Computed values

[DFT (PBEsol)] CaMgS2 in R-3m: average volume per atom = 19.8 A^3/atom
[PBEsol+D3(BJ)] gallium selenide (GaSe) in P6_3/mmc, initialized in the NiAs-type phase: electronic density of states near the Fermi level (within about 0.2 eV) = 0.292 states/eV per atom, ⟨v_F⟩ = 8.019 10⁵ m/s